Mo(110)–amorphous Al2O3–Mo(110) junction with O added at an areal density of 6.2 nm⁻², interstitial O (3.5 Å into the amorphous Al2O3 from the electrode's outer plane; nearest its centre are O at 0.0 Å, Al at 1.7 Å and Al at 1.8 Å) in a stack by PBEsol on r²SCAN geometries (remark: atoms' shifts narrowly missed their lab check; one small model of the interface; the stack has a lower, rebuilt form; includes a wider rearrangement of the stack) → defect-induced initial-state Al 2p CLS of a single atom at 1.7 Å from the centre of the defect -0.25 eV, defect-induced initial-state Al 2p CLS of a single atom at 1.8 Å from the centre of the defect -0.35 eV, defect-induced initial-state Al 2p CLS of a single atom at 1.9 Å from the centre of the defect -0.36 eV, initial-state O 1s BE shift due to the defect for the atom with the 3rd highest of 3 distinct values 2.6 Å from its center -0.43 eV, initial-state O 1s core-level shift (CLS) in binding energy due to the defect for a single atom at 2.6 Å from its centre (2nd highest in value of 3 inequivalent sites there) 0.04 eV, defect-induced ΔEB(O 1s) (initial state, one atom 2.6 Å from the defect center, highest of 3 distinct values there) 0.35 eV
Al2O3 on Al0.25Ga0.75N(0001), O vacancy (charge +1; spin moment 1 μB; 3.2 Å into the amorphous Al2O3 from the interface at the N face (000-1) of Al0.25Ga0.75N; nearest its centre are Al at 1.9 Å, Al at 2.4 Å and O at 2.4 Å) in a stack by PBEsol on HSE06 geometries (remark: atoms' shifts narrowly missed their lab check; one small model of the interface; the glass has partly ordered) → defect-induced initial-state Al 2p CLS of a single atom at 3.0 Å from the centre of the defect 0.51 eV, defect-induced initial-state O 1s CLS of a single atom at 3.3 Å from the centre of the defect 0.43 eV, defect-induced initial-state Al 2p CLS of a single atom at 3.3 Å from the centre of the defect 0.54 eV, defect-induced initial-state O 1s CLS of a single atom at 3.4 Å from the centre of the defect 0.35 eV
amorphous In3GaZn2O8 with an amorphous Al2O3 overlayer, O vacancy with added H (charge +3; 2.2 Å into the amorphous In3GaZn2O8 from the interface; nearest its centre are H at 0.0 Å, O at 1.0 Å and O at 1.9 Å) in a stack by PBEsol on HSE06 geometries (remark: atoms' shifts narrowly missed their lab check; one small model of the interface; includes a wider rearrangement of the stack; atoms move off their sites; the passivant doesn't stay bonded at the defect) → defect-induced initial-state Al 2p CLS of a single atom at 2.5 Å from the centre of the defect 1.22 eV, defect-induced initial-state Ga 2p CLS of a single atom at 2.7 Å from the centre of the defect 0.65 eV, defect-induced initial-state O 1s CLS of a single atom at 2.8 Å from the centre of the defect 1.33 eV, defect-induced initial-state In 3d CLS of a single atom at 2.9 Å from the centre of the defect 1.34 eV, defect-induced initial-state Zn 2p CLS of a single atom at 3.1 Å from the centre of the defect 0.58 eV, defect-induced initial-state O 1s CLS of a single atom at 3.2 Å from the centre of the defect 1.37 eV
amorphous Al2O3 sandwiched between TaN(001) electrodes with 4.8 additional O atoms/nm², Al on Ta's site (0.3 Å outside the electrode's outer plane; nearest its centre are Al at 0.0 Å, O at 1.8 Å and N at 1.8 Å) in a stack by PBEsol on r²SCAN geometries (remark: atoms' shifts narrowly missed their lab check; one small model of the interface; the stack has a lower, rebuilt form) → defect-induced initial-state Al 2p CLS of a single atom at 3.2 Å from the centre of the defect 0.10 eV, defect-induced initial-state Ta 4f CLS of a single atom at 3.2 Å from the centre of the defect 0.19 eV, defect-induced initial-state O 1s CLS of a single atom at 3.3 Å from the centre of the defect 0.08 eV, defect-induced initial-state Ta 4f CLS of a single atom at 3.4 Å from the centre of the defect -0.19 eV
amorphous SiO2 with an amorphous Al2O3 overlayer, interstitial H (charge -1; 1.5 Å into the amorphous Al2O3 from the interface; nearest its centre are H at 0.0 Å, Al at 1.7 Å and Al at 1.9 Å) in a stack by PBEsol on HSE06 geometries (remark: atoms' shifts narrowly missed their lab check; one small model of the interface) → defect-induced initial-state Al 2p CLS of a single atom at 1.7 Å from the centre of the defect -0.69 eV, defect-induced initial-state Al 2p CLS of a single atom at 1.9 Å from the centre of the defect -0.12 eV, initial-state O 1s BE shift due to the defect for the atom with the lower of 2 distinct values 2.3 Å from its center -0.71 eV, defect-induced initial-state O 1s binding-energy shift for one atom 2.3 Å from the defect center (higher-valued of 2 site types at that distance) -0.61 eV, initial-state O 1s BE shift due to the defect for the atom with the lower of 2 distinct values 2.5 Å from its center -0.99 eV, defect-induced initial-state O 1s binding-energy shift for one atom 2.5 Å from the defect center (higher-valued of 2 site types at that distance) -0.36 eV
amorphous InGaZn4O7 with an amorphous Al2O3 overlayer, O vacancy with 2 N in place of 2 O beside it (charge +3; spin moment 1 μB; 1.3 Å into the amorphous Al2O3 from the interface; nearest its centre are Al at 1.2 Å, N at 1.6 Å and N at 1.9 Å) in a stack by PBEsol on HSE06 geometries (remark: atoms' shifts narrowly missed their lab check; one small model of the interface; includes a wider rearrangement of the stack; atoms move off their sites) → defect-induced initial-state Al 2p CLS of a single atom at 3.4 Å from the centre of the defect 0.97 eV, defect-induced initial-state Al 2p CLS of a single atom at 3.6 Å from the centre of the defect 0.29 eV, defect-induced initial-state Al 2p CLS of a single atom at 3.7 Å from the centre of the defect 1.14 eV, defect-induced initial-state O 1s CLS of a single atom at 3.8 Å from the centre of the defect -0.17 eV, defect-induced initial-state O 1s CLS of a single atom at 4.1 Å from the centre of the defect 1.34 eV, defect-induced initial-state Al 2p CLS of a single atom at 4.3 Å from the centre of the defect 1.27 eV
Al2O3 on cation-terminated In0.5Ga0.5As(001), O vacancy (charge 0; 3.3 Å into the amorphous Al2O3 from the interface; nearest its centre are Al at 1.6 Å, Al at 1.7 Å and Al at 1.7 Å) in a stack by PBEsol on HSE06 geometries (remark: atoms' shifts narrowly missed their lab check; one small model of the interface; the alloy is an ordered stand-in) → defect-induced initial-state Al 2p CLS of a single atom at 3.2 Å from the centre of the defect 0.15 eV
amorphous Al2O3 on amorphous InGaZnO4, O vacancy with added 2 F (charge 0; 0.5 Å into the amorphous Al2O3 from the interface; nearest its centre are F at 0.9 Å, F at 1.4 Å and Al at 1.6 Å) in a stack by PBEsol on HSE06 geometries (remark: atoms' shifts narrowly missed their lab check; one small model of the interface; includes a wider rearrangement of the stack; atoms move off their sites) → defect-induced initial-state Al 2p CLS of a single atom at 1.6 Å from the centre of the defect 0.95 eV, defect-induced initial-state Al 2p CLS of a single atom at 2.2 Å from the centre of the defect 0.25 eV, initial-state O 1s BE shift due to the defect for the atom with the lower of 2 distinct values 2.4 Å from its center -0.14 eV, defect-induced initial-state O 1s binding-energy shift for one atom 2.4 Å from the defect center (higher-valued of 2 site types at that distance) 0.38 eV, defect-induced initial-state Al 2p CLS of a single atom at 2.5 Å from the centre of the defect 0.29 eV, defect-induced initial-state O 1s CLS of a single atom at 2.5 Å from the centre of the defect 0.81 eV